Task: estimate the r2SCAN+D3(BJ) result for BN (F-43m) (+2% uniaxial strain along [001], other dimensions held).
Answer: total energy per atom referenced to zero strain 5.970 meV atom⁻¹ and σ (uniaxial, tension positive) 16.26 GPa

Q: What does PET-OMat-S (machine-learned potential) give for Y2IrSi (yttrium iridium silicide) (Amm2) (+1% uniaxial strain along [001])?
A: The total energy per atom referenced to zero strain is 0.463 meV atom⁻¹ and the σ (uniaxial, tension positive) is 0.674 GPa.

Q: What does rVV10 give for α-arsenic tritelluride (-1% biaxial strain in the (001) plane)?
A: The total energy per atom referenced to zero strain is 1.108 meV atom⁻¹ and the mean in-plane stress σ_∥ (positive = tensile) is -0.597 GPa.

Task: estimate the MACE-MPA-0+D3(BJ) (machine-learned potential) result for AlIn3P2AsSb (P1) (+1% uniaxial strain along [010]).
Answer: total energy per atom referenced to zero strain 0.368 meV atom⁻¹ and σ (uniaxial, tension positive) 0.442 GPa

Q: What does Stillinger-Weber (force field) give for ZnSe (zinc selenide) (-3% uniaxial strain along [111])?
A: The total energy per atom referenced to zero strain is 4.940 meV atom⁻¹ and the σ (uniaxial, tension positive) is -2.306 GPa.

Task: estimate the r²SCAN result for rock-salt scandium nitride (Fm-3m) (-1.5% biaxial strain in the (110) plane).
Answer: total energy per atom referenced to zero strain 8.188 meV atom⁻¹ and mean in-plane stress σ_∥ (positive = tensile) -7.866 GPa

Task: estimate the SevenNet-l3i5 (machine-learned potential) result for Mo2Ru3Ni intermetallic (P-6m2) (+2.25% shear strain between [11-20] and [1-100]).
Answer: total energy per atom referenced to zero strain 0.802 meV atom⁻¹ and τ 0.827 GPa

Q: What does SevenNet-0 (machine-learned potential) give for SrCu2SiS4 (I-42m) (+3.6% biaxial strain in the (001) plane, other dimensions held)?
A: The total energy per atom referenced to zero strain is 23.99 meV atom⁻¹ and the mean in-plane stress σ_∥ (positive = tensile) is 4.876 GPa.

Task: estimate the GGA-PBEsol result for Pb2CdS2Se (Cm) (+2% biaxial strain in the (001) plane).
Answer: total energy per atom referenced to zero strain 4.641 meV atom⁻¹ and mean in-plane stress σ_∥ (positive = tensile) 1.419 GPa

Task: estimate the BEEF-vdW result for CuIn2AsSe2 (I-4m2) (+3% biaxial strain in the (001) plane).
Answer: total energy per atom referenced to zero strain 8.121 meV atom⁻¹ and mean in-plane stress σ_∥ (positive = tensile) 1.568 GPa

Q: What does rigid-ion Morse (force field) give for MgZn3O4 (magnesium zinc oxide) (P-4m2) (+2% biaxial strain in the (001) plane)?
A: The total energy per atom referenced to zero strain is 1.903 meV atom⁻¹ and the mean in-plane stress σ_∥ (positive = tensile) is 1.218 GPa.

Q: What does PET-OMAD-S+D3(BJ) (machine-learned potential) give for InGa2AlP4 (indium gallium aluminum phosphide) (P-42m) (+1% biaxial strain in the (001) plane, other dimensions held)?
A: The total energy per atom referenced to zero strain is 2.255 meV atom⁻¹ and the mean in-plane stress σ_∥ (positive = tensile) is 1.692 GPa.

Q: What does SevenNet-0 (machine-learned potential) give for LaCu2InO4 (lanthanum copper indium oxide) (P-3m1) (-1.5% biaxial strain in the (0001) plane)?
A: The total energy per atom referenced to zero strain is 3.227 meV atom⁻¹ and the mean in-plane stress σ_∥ (positive = tensile) is -2.125 GPa.

Q: What does r²SCAN give for Rb2SrCd2S4 (rubidium strontium cadmium sulfide) (C2/m) (-2% biaxial strain in the (001) plane)?
A: The total energy per atom referenced to zero strain is 5.018 meV atom⁻¹ and the mean in-plane stress σ_∥ (positive = tensile) is -1.429 GPa.

Task: estimate the GGA-PBEsol result for Al4GeO8 (C2/m) (+2% uniaxial strain along [100], other dimensions held).
Answer: total energy per atom referenced to zero strain 2.717 meV atom⁻¹ and σ (uniaxial, tension positive) 4.317 GPa

Task: estimate the GGA-PBEsol result for rutile tin dioxide (P4_2/mnm) (+3.6% uniaxial strain along [001]).
Answer: total energy per atom referenced to zero strain 13.43 meV atom⁻¹ and σ (uniaxial, tension positive) 9.648 GPa

Task: estimate the GGA-PBEsol result for Pb3SnS4 (lead tin sulfide) (C2/m) (-1.5% biaxial strain in the (001) plane).
Answer: total energy per atom referenced to zero strain 3.910 meV atom⁻¹ and mean in-plane stress σ_∥ (positive = tensile) -1.670 GPa

Q: What does SG4 give for MgCd4Te5 (R3m) (+1.5% uniaxial strain along [1-100])?
A: The total energy per atom referenced to zero strain is 0.821 meV atom⁻¹ and the σ (uniaxial, tension positive) is 0.566 GPa.

Q: What does PET-OMat-S (machine-learned potential) give for CdB2PbO6 (R-3) (-1.2% biaxial strain in the (10-10) plane)?
A: The total energy per atom referenced to zero strain is 1.885 meV atom⁻¹ and the mean in-plane stress σ_∥ (positive = tensile) is -2.132 GPa.

Q: What does rVV10 give for In2Ga2S3Se (Cm) (+3% biaxial strain in the (100) plane)?
A: The total energy per atom referenced to zero strain is 12.01 meV atom⁻¹ and the mean in-plane stress σ_∥ (positive = tensile) is 2.360 GPa.

Task: estimate the GGA-PBEsol result for SrAl2S4 (strontium thioaluminate) (I422) (-0.8% biaxial strain in the (110) plane).
Answer: total energy per atom referenced to zero strain 0.904 meV atom⁻¹ and mean in-plane stress σ_∥ (positive = tensile) -0.805 GPa

Q: What does GGA-PBEsol give for CaZr2TeO8 (Cmmm) (-1.5% biaxial strain in the (001) plane)?
A: The total energy per atom referenced to zero strain is 5.574 meV atom⁻¹ and the mean in-plane stress σ_∥ (positive = tensile) is -4.737 GPa.

Q: What does vdW-DF2 give for Ga2SeS (P3m1) (+1.5% uniaxial strain along [1-100])?
A: The total energy per atom referenced to zero strain is 1.222 meV atom⁻¹ and the σ (uniaxial, tension positive) is 1.044 GPa.

Task: estimate the TM result for zircon-type yttrium orthovanadate (-4.5% biaxial strain in the (001) plane).
Answer: total energy per atom referenced to zero strain 49.83 meV atom⁻¹ and mean in-plane stress σ_∥ (positive = tensile) -13.99 GPa

Q: What does r²SCAN give for RuN2 (ruthenium dinitride) (Pnnm) (+4.5% uniaxial strain along [001])?
A: The total energy per atom referenced to zero strain is 19.76 meV atom⁻¹ and the σ (uniaxial, tension positive) is 15.07 GPa.

Q: What does GAM give for Ag4TiTe4 (silver titanium telluride) (I-42m) (-4.5% biaxial strain in the (110) plane)?
A: The total energy per atom referenced to zero strain is 21.20 meV atom⁻¹ and the mean in-plane stress σ_∥ (positive = tensile) is -2.305 GPa.

Task: estimate the HSE result for Heusler Co2MnGa (Fm-3m) (+0.8% uniaxial strain along [110]) (remark: doubtful).
Answer: total energy per atom referenced to zero strain 0.387 meV atom⁻¹ and σ (uniaxial, tension positive) 1.393 GPa

Task: estimate the r²SCAN result for In3GaAl2N6 (indium gallium aluminum nitride) (P3m1) (+2.4% biaxial strain in the (0001) plane, other dimensions held).
Answer: total energy per atom referenced to zero strain 17.04 meV atom⁻¹ and mean in-plane stress σ_∥ (positive = tensile) 8.252 GPa

Q: What does WC give for wurtzite beryllium selenide (-1.5% biaxial strain in the (11-20) plane)?
A: The total energy per atom referenced to zero strain is 4.636 meV atom⁻¹ and the mean in-plane stress σ_∥ (positive = tensile) is -2.755 GPa.

Q: What does GGA-PBEsol give for Cu2ZnSnS4 (CZTS) (I-42m) (+1.5% uniaxial strain along [100])?
A: The total energy per atom referenced to zero strain is 0.686 meV atom⁻¹ and the σ (uniaxial, tension positive) is 0.775 GPa.

Task: estimate the Stillinger-Weber (force field) result for Cd5SeTe4 (R3m) (-2% biaxial strain in the (0001) plane).
Answer: total energy per atom referenced to zero strain 7.303 meV atom⁻¹ and mean in-plane stress σ_∥ (positive = tensile) -1.823 GPa

Q: What does GGA-PBEsol give for 27R-silicon carbide (R3m) (+3% uniaxial strain along [1-100], other dimensions held)?
A: The total energy per atom referenced to zero strain is 13.83 meV atom⁻¹ and the σ (uniaxial, tension positive) is 14.00 GPa.